BaCdPH (P63mc), on the lattice of BaCaPH
functional: r2SCAN meta-GGA
lowest zone-center optical phonon frequency (negative if imaginary): 51.53 cm-1

Au<sub>5</sub>Sn (C2/m, #12)
functional: r2SCAN meta-GGA
lowest zone-center optical phonon frequency (negative if imaginary): 30.04 cm-1

MoPt<sub>2</sub>Al (P4/mmm, #123)
functional: DFT-LDA
lowest zone-center optical phonon frequency (negative if imaginary): 88.12 cm-1

hafnium(IV) selenide (HfSe<sub>2</sub>) (P6<sub>3</sub>mc, #186)
functional: rVV10
lowest zone-center optical phonon frequency (negative if imaginary): 15.55 cm-1

BaHgBiH (P4/nmm, #129)
functional: r2SCAN meta-GGA
lowest zone-center optical phonon frequency (negative if imaginary): 27.75 cm-1

HfZrC (Pmn21)
functional: GGA-PBEsol
lowest zone-center optical phonon frequency (negative if imaginary): 47.86 cm-1
λ: 0.337
electron mean free path λ (300 K): 5.920 nm

VTaNbC<sub>3</sub> (P4mm, #99)
functional: PET-OMat-S (machine-learned potential)
lowest zone-center optical phonon frequency (negative if imaginary): 84.29 cm-1

BaAu<sub>2</sub>Sn<sub>2</sub> (I4/mmm, #139)
functional: GGA-PBEsol
lowest zone-center optical phonon frequency (negative if imaginary): 44.89 cm-1

Co<sub>4</sub>Ni (Immm, #71)
functional: MEAM (force field)
lowest zone-center optical phonon frequency (negative if imaginary): 126.4 cm-1

Ga<sub>2</sub>Al<sub>3</sub>P<sub>5</sub> (R3m, #160)
functional: r2SCAN meta-GGA
lowest zone-center optical phonon frequency (negative if imaginary): 68.70 cm-1
average κ<sub>L</sub> at 300 K: 48.72 W m⁻¹ K⁻¹
κ<sub>L</sub> (⊥ c, 300 K): 58.67 W m⁻¹ K⁻¹
mean phonon thermal conductivity κ<sub>ph</sub> at 300 K, excluding phonon-isotope scattering: 49.93 W m⁻¹ K⁻¹

InAl2P3 (I-4m2)
functional: r2SCAN meta-GGA
lowest zone-center optical phonon frequency (negative if imaginary): 91.96 cm-1
average κ<sub>L</sub> at 300 K: 34.92 W m⁻¹ K⁻¹
κ<sub>L</sub> (⊥ c, 300 K): 40.91 W m⁻¹ K⁻¹
mean phonon thermal conductivity κ<sub>ph</sub> at 300 K, excluding phonon-isotope scattering: 35.00 W m⁻¹ K⁻¹

Ta<sub>5</sub>Al (Cmmm, #65)
functional: r2SCAN meta-GGA
lowest zone-center optical phonon frequency (negative if imaginary): 70.46 cm-1

MgHg<sub>4</sub>Se<sub>4</sub>Te (I-4m2, #119), biaxially strained by +3.6% in the (001) plane, cell otherwise fixed
functional: PET-OMat-S (machine-learned potential)
lowest zone-center optical phonon frequency (negative if imaginary): 22.51 cm-1

ScTiRuFe (F-43m, #216), constrained to the ScZrRuFe lattice
functional: r2SCAN meta-GGA
remark: doubtful
lowest zone-center optical phonon frequency (negative if imaginary): 145.8 cm-1

W<sub>3</sub>Mo<sub>3</sub>Al<sub>2</sub> (R32, #155)
functional: GGA-PBEsol
lowest zone-center optical phonon frequency (negative if imaginary): 133.4 cm-1
basal-plane resistivity due to electron-phonon scattering at 300 K: 24.34 μΩ-cm
phonon-limited resistivity along the c axis at 300 K: 24.20 μΩ-cm
λ: 0.368
electron mean free path λ (300 K): 6.069 nm

Cd<sub>2</sub>B (P-3m1, #164)
functional: SevenNet-0 (machine-learned potential)
remark: doubtful: it relaxed to a cell whose proportions differ from the given one's by over 8%
lowest zone-center optical phonon frequency (negative if imaginary): -155.6 cm-1

BaSr<sub>5</sub>SSe<sub>3</sub>Te<sub>2</sub> (Cm, #8), uniaxial [100] strain of -1.6%
functional: r2SCAN meta-GGA
lowest zone-center optical phonon frequency (negative if imaginary): 50.57 cm-1

HfTe2 (P-3m1), at 1 GPa
functional: rVV10
lowest zone-center optical phonon frequency (negative if imaginary): 89.05 cm-1

Pb<sub>4</sub>CdSnTe<sub>6</sub> (P-3m1, #164)
functional: PET-MAD-S 1.6 (machine-learned potential)
lowest zone-center optical phonon frequency (negative if imaginary): 25.45 cm-1

AlB<sub>2</sub>P<sub>3</sub> (P3m1, #156), uniaxial [0001] strain of +1.5%
functional: GGA-PBEsol
lowest zone-center optical phonon frequency (negative if imaginary): 112.1 cm-1

magnesium metasilicate post-perovskite, strained +1.12% in shear between [010] and [100]
functional: PET-OMat-S (machine-learned potential)
lowest zone-center optical phonon frequency (negative if imaginary): 192.4 cm-1

Ga4GeAs2Se (I-42m), on the lattice of Ga4GeSb2Se
functional: r2SCAN meta-GGA
lowest zone-center optical phonon frequency (negative if imaginary): 78.46 cm-1

Sc<sub>6</sub>Sn<sub>2</sub>N (P-3m1, #164)
functional: GGA-PBEsol
lowest zone-center optical phonon frequency (negative if imaginary): 106.7 cm-1
basal-plane resistivity due to electron-phonon scattering at 300 K: 52.81 μΩ-cm
phonon-limited resistivity along the c axis at 300 K: 104.8 μΩ-cm
λ: 0.755
electron mean free path λ (300 K): 3.128 nm

Zn<sub>4</sub>InGaO<sub>7</sub> (P6<sub>3</sub>/mmc, #194), -2.4% equibiaxial strain in (0001)
functional: r2SCAN meta-GGA
lowest zone-center optical phonon frequency (negative if imaginary): 22.46 cm-1
average high-frequency dielectric constant: 4.117
zero-frequency electronic refractive index (directional average): 2.029